| compound | space group | system | method | remark | result |
|---|---|---|---|---|---|
| 4H-silicon carbide | - | C_i-Mg_Si associate, Si(k) site, total magnetization 1 μ_B (q = -1) and 0 μ_B (q = -2) | HSE06 | such barriers missed their lab check, and real ones can be far lower | classical electron trapping barrier from configuration-coordinate potential energy curves, defect charge -1 before capture 0.01 eV; electron capture barrier from Marcus theory (initial charge state -1) 0.01 eV; ΔEb for h⁺ capture (Marcus), initial charge state -2 1.97 eV |
| GaAs (gallium arsenide) | - | H_i-N_As associate, total magnetization (μB): 1 for q = 0, 0 for q = -1, metastable minimum for q = -1 | DD-r²SCAN | one charge would lose its carrier to a band; such barriers missed their lab check, and real ones can be far lower | classical electron trapping barrier from configuration-coordinate potential energy curves, defect charge 0 before capture 0.07 eV; electron capture barrier from Marcus theory (initial charge state 0) 0.07 eV; ΔEb for h⁺ capture (Marcus), initial charge state -1 1.01 eV |
| InGaZnO4 (IGZO) | P2/m | O_i-W_In associate, cation-ordered model, 6-fold O-coordinated In site, mean neighbour distance 2.19 Å, spin moment 1 μB at charge +2 and 0 μB at charge +1, higher-energy local minimum at charge +1 | DD-r²SCAN | one charge is never the lowest (negative U); such barriers missed their lab check, and real ones can be far lower | classical electron trapping barrier from configuration-coordinate potential energy curves, defect charge +2 before capture 0.16 eV; electron capture barrier from Marcus theory (initial charge state +2) 0.12 eV; ΔEb for h⁺ capture (Marcus), initial charge state +1 0.02 eV |
| quartz (silica) | P3_221 | H_i-Ge_Si associate, spin magnetic moments of 1 and 0 μB in charge states 0 and -1, respectively | r2SCAN | it has rearranged away from the named sites; one charge is never the lowest (negative U); from an extrapolated curve; such barriers missed their lab check, and real ones can be far lower | classical hole capture barrier at charge -1 from the configuration coordinate diagram 1.73 eV |
| zinc-blende ZnS | - | Ge_Zn defect, spin magnetic moments of 0 and 1 μB in charge states +2 and +1, respectively | HISS | from an extrapolated curve; such barriers missed their lab check, and real ones can be far lower | classical electron trapping barrier from configuration-coordinate potential energy curves, defect charge +2 before capture 0.36 eV |
| Si (silicon) | - | Te_Si-Ga_Si associate, spin magnetic moments of 0 and 1 μB in charge states +1 and 0, respectively | DD-r²SCAN | depends on the cell's size; from an extrapolated curve; such barriers missed their lab check, and real ones can be far lower | classical electron trapping barrier from configuration-coordinate potential energy curves, defect charge +1 before capture 0.13 eV |
| GaP (gallium phosphide) | - | Pt_Ga defect, spin magnetic moments of 0 and 1 μB in charge states -1 and -2, respectively | HISS | the spin is unsure; a lower electronic state was found; the carrier changes its orbital on the way; such barriers missed their lab check, and real ones can be far lower | classical electron trapping barrier from configuration-coordinate potential energy curves, defect charge -1 before capture 0.71 eV; electron capture barrier from Marcus theory (initial charge state -1) 0.28 eV |
| monoclinic hafnium oxide | - | La_Hf-C_O associate, 3-coordinate O site, mean O–Hf bond length 2.08 Å, spin-only moments 0 μB (charge +3) and 1 μB (charge +2) | HSE06 | it has rearranged away from the named sites; the host also self-traps holes; such barriers missed their lab check, and real ones can be far lower | classical hole capture barrier at charge +2 from the configuration coordinate diagram 0.39 eV; ΔEb for h⁺ capture (Marcus), initial charge state +2 0.47 eV |
| bixbyite indium oxide | - | V_In-Mg_In associate, at In sites with 6 O neighbors (average 2.18 Å) and 6 O neighbors (average 2.19 Å), spin moment 2 μB in the 0 charge state and 1 μB in the -1 charge state | r2SCAN | the carrier moves to other atoms on the way, and a lower barrier may exist; the host also self-traps holes; from an extrapolated curve; such barriers missed their lab check, and real ones can be far lower | classical hole capture barrier at charge -1 from the configuration coordinate diagram 0.03 eV |
| ZnO (zinc oxide) | - | Te_O defect, spin magnetic moments of 1 and 0 μB in charge states +1 and 0, respectively | DD-r²SCAN | from an extrapolated curve; such barriers missed their lab check, and real ones can be far lower | classical hole capture barrier at charge 0 from the configuration coordinate diagram 0.21 eV |
| alpha-alumina | R-3c | V_O-C_Al associate, total magnetization (μB): 0 for q = +3, 1 for q = +2, metastable minimum for q = +2 | r2SCAN | it has rearranged away from the named sites; one charge is never the lowest (negative U); an unsure charge correction; from an extrapolated curve; such barriers missed their lab check, and real ones can be far lower | classical electron trapping barrier from configuration-coordinate potential energy curves, defect charge +3 before capture 1.63 eV |
| beta-silicon nitride | P6_3/m | Ta_i defect, total magnetization (μB): 1 for q = 0, 0 for q = -1, metastable minimum for q = -1 | HSE06 | one charge is never the lowest (negative U); such barriers missed their lab check, and real ones can be far lower | classical electron trapping barrier from configuration-coordinate potential energy curves, defect charge 0 before capture 0.01 eV; electron capture barrier from Marcus theory (initial charge state 0) 0.00 eV |
| rutile germanium dioxide | - | Ir_Ge defect, spin magnetic moments of 2 and 1 μB in charge states +1 and 0, respectively | DD-r²SCAN | such barriers missed their lab check, and real ones can be far lower | classical electron trapping barrier from configuration-coordinate potential energy curves, defect charge +1 before capture 1.72 eV; electron capture barrier from Marcus theory (initial charge state +1) 1.74 eV; classical hole capture barrier at charge 0 from the configuration coordinate diagram 0.47 eV; ΔEb for h⁺ capture (Marcus), initial charge state 0 0.45 eV |
| β-gallium oxide | C2/m | Nb_Ga defect, 6-coordinate Ga site, mean Ga–O bond length 2.00 Å, spin-only moments 0 μB (charge +2) and 1 μB (charge +1) | HSE06 | from an extrapolated curve; such barriers missed their lab check, and real ones can be far lower | classical electron trapping barrier from configuration-coordinate potential energy curves, defect charge +2 before capture 0.00 eV |
| zircon-type ZrSiO4 | - | V_Zr defect, spin magnetic moments of 1 and 0 μB in charge states -1 and -2, respectively | HSE06 | one charge is never the lowest (negative U); the carrier changes its orbital on the way; from an extrapolated curve; such barriers missed their lab check, and real ones can be far lower | classical hole capture barrier at charge -2 from the configuration coordinate diagram 0.02 eV |
| AlN (aluminum nitride) | - | V_Al-Be_Al associate, spin magnetic moments of 0 and 1 μB in charge states -2 and -3, respectively | HISS | the spin is unsure; may be a broken-symmetry spin state; the pair isn't bound at some charges; the carrier's state changes on the way, so the curve is extrapolated; from an extrapolated curve; such barriers missed their lab check, and real ones can be far lower | classical electron trapping barrier from configuration-coordinate potential energy curves, defect charge -2 before capture 1.53 eV |
| GaN (gallium nitride) | - | H_i-P_N associate, total magnetization (μB): 1 for q = 0, 0 for q = -1, metastable minimum for q = 0 | HSE06 | one charge is never the lowest (negative U); such barriers missed their lab check, and real ones can be far lower | classical electron trapping barrier from configuration-coordinate potential energy curves, defect charge 0 before capture 0.06 eV; electron capture barrier from Marcus theory (initial charge state 0) 0.15 eV |
| MgO (magnesium oxide) | - | Au_Mg defect, spin magnetic moments of 1 and 2 μB in charge states +2 and +1, respectively | DD-r²SCAN | the spin is unsure; a lower electronic state was found; from an extrapolated curve; such barriers missed their lab check, and real ones can be far lower | classical hole capture barrier at charge +1 from the configuration coordinate diagram 0.07 eV |
| monoclinic zirconia | P2_1/c | La_Zr defect, spin magnetic moments of 1 and 0 μB in charge states 0 and -1, respectively | r2SCAN | the same atoms are lower as another defect; such barriers missed their lab check, and real ones can be far lower | classical electron trapping barrier from configuration-coordinate potential energy curves, defect charge 0 before capture 1.06 eV |
| rutile titanium dioxide | - | Cr_Ti defect, spin magnetic moments of 2 and 3 μB in charge states 0 and -1, respectively | DD-r²SCAN | depends on the cell's size; such barriers missed their lab check, and real ones can be far lower | classical electron trapping barrier from configuration-coordinate potential energy curves, defect charge 0 before capture 0.47 eV; electron capture barrier from Marcus theory (initial charge state 0) 0.58 eV |
| A-type lanthanum oxide | - | F_O defect, 6-coordinate O site, mean O–La bond length 2.73 Å, spin-only moments 0 μB (charge +1) and 1 μB (charge 0) | r2SCAN | from an extrapolated curve; such barriers missed their lab check, and real ones can be far lower | classical electron trapping barrier from configuration-coordinate potential energy curves, defect charge +1 before capture 0.17 eV; electron capture barrier from Marcus theory (initial charge state +1) 0.19 eV |
| zinc-blende InP | F-43m | Tc on In's site, net spin 2 μB at charge +2 and 1 μB at charge +1 | HISS | such barriers missed their lab check, and real ones can be far lower | classical hole capture barrier at charge +1 from the configuration coordinate diagram 0.01 eV; ΔEb for h⁺ capture (Marcus), initial charge state +1 0.01 eV |
| cubic Y2O3 | Ia-3 | F on O's site, net spin 0 μB at charge +1 and 1 μB at charge 0 | DD-r²SCAN | from an extrapolated curve; such barriers missed their lab check, and real ones can be far lower | classical electron trapping barrier from configuration-coordinate potential energy curves, defect charge +1 before capture 0.02 eV; electron capture barrier from Marcus theory (initial charge state +1) 0.02 eV |
| rutile tin dioxide | P4_2/mnm | Ir_Sn defect, spin magnetic moments of 2 and 1 μB in charge states +1 and 0, respectively | HSE06 | such barriers missed their lab check, and real ones can be far lower | classical electron trapping barrier from configuration-coordinate potential energy curves, defect charge +1 before capture 0.08 eV; electron capture barrier from Marcus theory (initial charge state +1) 0.08 eV; classical hole capture barrier at charge 0 from the configuration coordinate diagram 0.42 eV; ΔEb for h⁺ capture (Marcus), initial charge state 0 0.41 eV |
| zinc-blende AlAs | F-43m | vacancy of As, net spin 1 μB at charge 0 and 0 μB at charge -1 | HISS | one charge is never the lowest (negative U); from an extrapolated curve; such barriers missed their lab check, and real ones can be far lower | classical hole capture barrier at charge -1 from the configuration coordinate diagram 0.92 eV |
| tetragonal strontium titanate | I4/mcm | Mo_Ti defect, spin magnetic moments of 1 and 2 μB in charge states +1 and 0, respectively | DD-r²SCAN | the carrier changes its orbital on the way; depends on the cell's size; may include a distortion of the host itself; from an extrapolated curve; such barriers missed their lab check, and real ones can be far lower | classical hole capture barrier at charge 0 from the configuration coordinate diagram 1.11 eV |
| ordered Hf0.5Zr0.5O2 | Pc | Si_Hf defect, spin magnetic moments of 1 and 0 μB in charge states +1 and 0, respectively | HSE06 | it has rearranged away from the named sites; the host also self-traps holes; from an extrapolated curve; such barriers missed their lab check, and real ones can be far lower | classical hole capture barrier at charge 0 from the configuration coordinate diagram 0.02 eV; ΔEb for h⁺ capture (Marcus), initial charge state 0 0.03 eV |
| CdTe (cadmium telluride) | - | Cu_Cd defect, spin magnetic moments of 1 and 0 μB in charge states 0 and -1, respectively | HISS | from an extrapolated curve; such barriers missed their lab check, and real ones can be far lower | classical hole capture barrier at charge -1 from the configuration coordinate diagram 0.03 eV; ΔEb for h⁺ capture (Marcus), initial charge state -1 0.02 eV |